Formula; Symmetry; Case; Functional; Distance from the Sb atom to its nearest neighbour, P (charge +2) [Å]; Displacement of the Sb atom from the lattice site (charge +2) [Å]; Distance from the Sb atom to its nearest neighbour, P (charge 0) [Å]; Displacement of the Sb atom from the lattice site (charge 0) [Å]
Ga3AlP4; #215; Sb atom occupying an Al lattice site, atomically ordered alloy; HSE; 2.47; 0.00; 2.58; 0.24